{"formula": "cubic Ti2CuTe4", "sg": "Fd-3m", "case": "double counting: fixed, kelvin: 600", "xc": "PBEsol+DMFT at 600 K with a fixed double counting, paramagnetic", "PM-state E_gap (DMFT) [eV]": 0.0, "ratio of the DMFT effective mass to the band mass": 1.40, "Sommerfeld coefficient γ per formula unit from DMFT [mJ/(mol K²)]": 23.3, "largest screened local moment along one axis from paramagnetic DMFT [μ_B]": 0.40, "largest unscreened (instantaneous) local moment along one axis within DMFT [μ_B]": 1.59}
{"formula": "orthorhombic CuBSeS", "sg": "I212121", "xc": "AFQMC on cohesion (against r2SCAN)", "AFQMC correction to the cohesive energy [eV atom⁻¹]": -0.01}
{"formula": "orthorhombic IrFeSi", "sg": "Pnma", "xc": "r2SCAN", "bulk modulus B [GPa]": 202}
{"formula": "tetragonal Ga4ZnFe2", "sg": "I4/mmm", "xc": "r2SCAN", "formation energy [eV atom⁻¹]": 0.05}
{"formula": "K4TiSiF12", "sg": "P-3m1", "xc": "r2SCAN", "bulk modulus B [GPa]": 35}
{"formula": "rhombohedral NbAg2O3", "sg": "R-3", "xc": "r2SCAN+rVV10", "mean atomic volume [A^3/atom]": 14.4}
{"formula": "monoclinic Nb2TaSe5", "sg": "P21/m", "case": "no spin", "xc": "r2SCAN+rVV10", "density [g cm⁻³]": 7.53, "atomization energy per atom [eV atom⁻¹]": 5.42, "density of states at the Fermi energy [per eV per atom]": 0.73}
{"formula": "monoclinic NbRbCs2Se4", "sg": "P21/c", "xc": "HSEsol", "formation energy [eV atom⁻¹]": -1.29}